At the HSE06 (partly with r2SCAN force constants) + T-matrix and Boltzmann transport level, Hf substituting for Be in wurtzite beryllia (defects of charge +2 at 1×10²⁰ cm⁻³, no scattering by free electrons or holes, mean over crystal directions) (remark: the same calculation in r2SCAN missed its lab check on dopants that give free carriers; the defect's scattering is probably a little low; rough, as a distortion around the defect is nearly unstable) shows a lattice thermal conductivity at 300 K (free paths limited by boundaries to 20 nm) of 42.1 W/(m K), a lattice thermal conductivity at 300 K (free paths limited by boundaries to 100 nm) of 83.1 W/(m K) and a lattice thermal conductivity at 300 K (free paths limited by boundaries to 1000 nm) of 112 W/(m K). According to PBEsol on rescaled r2SCAN geometries, interstitial F in TiN in Fm-3m (under 1 bar of F2, if no compound forms) (remark: not checked against measurements) has a log10 of the solubility in F atoms per host atom (100 °C) of -42.6, a log10 of the solubility in F atoms per host atom (400 °C) of -25.8 and a log10 of the solubility in F atoms per host atom (800 °C) of -18.0. At the r2SCAN ΔSCF on r2SCAN+rVV10 geometries level, a surface N atom (bonded to H and Al, and to Si of the adsorbate; level with the adsorbate-free surface's top heavy atom) beside the adsorbed product of the step N-H* + SiH2Cl2 → N-SiH2Cl* + HCl on AlN(10-10), with one NH2 on each top Al and one H on each top N (coverage 1.08 per nm²) (remark: its lab check passed, but had no case like this; the product may have lower forms) shows a core-level N 1s binding energy (from the vacuum level of the adsorbate-free surface, calibrated to one measured line) of 400.94 eV, a core-level N 1s binding-energy shift (relative to the substrate's own line) of 0.07 eV, an initial-state part of the N 1s shift (relative to the substrate's own line) of -0.58 eV and a final-state (screening) part of the N 1s shift (relative to the substrate's own line) of 0.65 eV. According to rev-vdW-DF2, the formation of Hhfac* and NH2* from hfac* and NH3* on Rh(211) (Hhfac: hexafluoroacetylacetone (enol), hfac: hexafluoroacetylacetonate) (remark: this method missed its lab check; a lower minimum lies just before the saddle) has an activation barrier from the separately adsorbed reactants of 0.95 eV. According to DFT-PBEsol, interstitial O impurity in the Σ23 (5 -14 3)/(-5 -13 6) asymmetric boundary of bcc Mo, misorientation angle 40.5° (site ranked 54 of 86 by stability with a machine-learned interatomic potential (1 = most stable), 0.66 solute atoms/nm²) (remark: not checked against measurements) has a segregation energy from its most stable site in bulk Mo (negative if bound) of -1.26 eV. At the r2SCAN-D4//ωB97X-D3(BJ) level, the gas-phase dissociative ionization e⁻ + CrO2Br2 → CrO2Br⁺ + Br + 2 e⁻ (remark: not checked against measurements; a ground state's spin is unsure) shows a thermochemical threshold energy at 0 K of 12.98 eV. According to PBE0-D3(BJ)//ωB97X-D3(BJ), the gas-phase DI process e⁻ + RhCl(CO) → 2e⁻ + RhCl⁺ + CO (remark: not checked against measurements; a ground state's spin is unsure) has a thermochemical threshold energy at 0 K of 10.99 eV. According to ωB97M-V//r2SCAN+rVV10, tricarbonyl(trimethylenemethane)ruthenium adsorbed on a full inhibitor layer of acetylacetone (enol) (bound by Hacac + OH* → C5H7O2* + H2O; 3.3 per nm²), less one molecule per cell, on amorphous HfO2 film surface with an areal OH density of 6.7/nm² (surface cell area 1.19 nm²) (remark: not checked against measurements; one patch of a glass that a learned potential made) has a molecular adsorption energy (negative if bound) of -0.58 eV. At the rev-vdW-DF2 level, an antiparallel bilayer of HfSe2 on GaSe sliding from AbbA BaC to AbbA CbA stacking (registry given bottom first, anions in caps, strained to a shared lattice constant a) (remark: not checked against measurements; sensitive to the choice of valence shells) shows an interlayer binding energy (in AbbA CbA stacking) of 17.91 meV/Å², a sliding barrier (out of AbbA CbA stacking) of 24.92 meV per unit cell, a sliding barrier per area (out of AbbA CbA stacking) of 2.037 meV/Å², a sliding barrier (out of AbbA BaC stacking) of 6.77 meV per unit cell and a peak interlayer shear stress (out of AbbA CbA stacking) of 413 MPa. According to r2SCAN+rVV10, layered hexagonal (held flat) Al0.67Sc0.33N with Y on 8.33% of the cation sites (clamped to the wurtzite phase's (0001) plane at +3% biaxial strain, one quasi-random Al28Sc16Y4N48 cell) has an effective coordination number of Al of 4.1, a mean bond length of Al of 1.948 Å, an effective coordination number of Sc of 4.6, a mean bond length of Sc of 2.102 Å, an effective coordination number of Y of 4.8 and a mean bond length of Y of 2.213 Å. According to RPBE on rescaled r2SCAN geometries (VASP), Pb replacing Al at the coherent twin interface with (111) twin plane in Al (aluminium) in Fm-3m (with respect to the same site in the bulk) (remark: not checked against measurements) has a site energy (0.0 Å from the fault's middle, in hexagonal stacking) of -0.110 eV and a site energy (2.3 Å from the fault's middle, in cubic stacking) of -0.021 eV. At the optB88-vdW//rev-vdW-DF2 level, cleavage of SiH3N(CH3)2* into N(CH3)2* and SiH3* on MnP-type RhSi(011) terminated by Si (axis convention b < a < c) (remark: the same calculation in rev-vdW-DF2 missed its lab check; it probably has a faster way to split) shows an activation barrier from the adsorbed reactant of 0.63 eV and an energy of the transition state relative to the gas-phase reactant of -1.07 eV.